- K3Li2CuF8 in P-3m1: DFT (r2SCAN) electron effective mass 22.00 electron masses
- C₁₀H₈IN₃NiO in C2/m: r²SCAN+rVV10 formation energy -0.04 eV per atom
- Zn₄AuZr₅ in P4/mmm: DFT (r2SCAN) mean interband ε2 from 800 to 2500 nm 38
- Ag₃Mg₈Ba₃ in Immm: DFT (r2SCAN) interband ε2 (0.5 eV) 88, interband ε2 (0.75 eV) 52, interband ε2 (1 eV) 37, interband ε2 (1.25 eV) 29, interband ε2 (1.5 eV) 18, interband ε2 (2 eV) 9.0
- CuBa₂O₂I in P2₁/m: hybrid DFT (HSE06) calculated band gap 3.89 eV
- Sn₂Ga₄In₃ in P-1: DFT (r2SCAN) width of hyperbolic range 0.00 eV, mean interband ε2 from 800 to 2500 nm 92
- La2Ag3Zn4Al in P-4m2: DFT (r2SCAN) quadrupole coupling size (Al) 6.09 MHz, highest NQR line (Al) 1.83 MHz
- PbCa₃H₂ in Cmcm: DFT (r2SCAN) elastic constant (C44) 31.2 GPa, elastic constant (C55) 38.8 GPa, elastic constant (C66) 23.8 GPa
- EuAg2SiS4 in I222: r²SCAN shifted to the HSE06 gap refractive index at long wavelengths 2.41, electronic permittivity 5.81, refractive index at 589 nm 2.61, birefringence at long wavelengths 0.127, birefringence at 589 nm 0.122, onset of direct absorption at 1 per μm 2.26 eV
- SnLaO in P4/nmm: DFT (r2SCAN) interband ε2 (3 eV) 9.8, interband ε2 (5 eV) 4.6
- Cs2LiMn(CN)6 in Fm-3m: DFT (r2SCAN) electrons per atom (filled shells, N 2p) 3.6, band centre from the valence band top (filled shells, N 2p) -3.85 eV
- Y4SbAsS2 in P2/m: DFT (r2SCAN) volume 24.2 Å³ per atom
- Sc5Zr in Cm: DFT (r2SCAN) magnetisation 0.20 T, spin polarisation at Fermi level 11 %
- CoMgY₂ in P4/mmm: DFT (r2SCAN) permittivity at 633 nm (ε1) 1.3, permittivity at 633 nm (ε2) 15
- Rh₃DySi₂ in P6/mmm: DFT (r2SCAN) mean Bader charge (Dy) 1.75 e, mean Bader charge (Rh) -0.98 e, mean Bader charge (Si) 0.59 e
- Al₂Ag₄La in I4/mmm: DFT (r2SCAN) mean Bader basin volume (La) 21.2 Å³, mean Bader basin volume (Ag) 21.3 Å³, mean Bader basin volume (Al) 14.4 Å³
- C₄H₄Br₄O₄Pb₃ in Pbcn: r²SCAN+rVV10 electrons per atom (filled shells, Pb 6s) 2.0, band centre from the valence band top (filled shells, Pb 6s) -5.85 eV, electrons per atom (filled shells, Pb 6p) 1.0, band centre from the valence band top (filled shells, Pb 6p) -2.48 eV, electrons per atom (filled shells, H 1s) 0.7, band centre from the valence band top (filled shells, H 1s) -5.07 eV
- NiCrSrP₂ in I-4m2: DFT (r2SCAN) (remark: metallic, and in good metals electrons carry most of the heat) bulk over shear modulus 1.70, longitudinal sound speed 5.38 km/s, transverse sound speed 3.09 km/s, mean sound speed 3.43 km/s, Debye temperature 392 K, minimum lattice thermal conductivity 0.95 W/(m K)
- HfCuNaSeS₂ in Cmcm: hybrid DFT (HSE06) calculated band gap 1.24 eV
- CsK₂Mn₃P₄O₁₄Cl in P2/c: r²SCAN+U energy above hull 0.0 meV/atom, density 3.29 g/cm³
- AsIO₅ in Cc: DFT (r2SCAN) hole mass (at 3° from [10−1]) 0.63 m_e, hole mass (at 5° from [101]) 3.7 m_e, hole mass (along b) 4.0 m_e
- Ba₄NS in C2/m: hybrid DFT (HSE06) calculated band gap 0.00 eV
- Pd6InSb2 in P-62m: DFT (r2SCAN) resistivity times mean free path along worst axis 29.3 ×10⁻¹⁶ Ω m²
- OsLiO₄ in P2/c: DFT (r2SCAN) resistivity times mean free path along worst axis 160 ×10⁻¹⁶ Ω m²